Formula, Symmetry, Method, ρ [g/cm³], E_hull (compound itself excluded from the hull) [meV atom⁻¹], Cohesion energy [eV per atom]
Sr₃Hg₄CdO₈ (strontium mercury cadmium oxide), "R3̄m, no. 166", r2SCAN, 7.07, 18, 3.51